Computed values

Compound, Space group, Case, Method, Remark, DOS within ~0.2 eV of E_F [states/eV per atom]
In2AgAu6Pd, P3m1, pressure: 4 GPa, GGA-PBE, doubtful, 0.333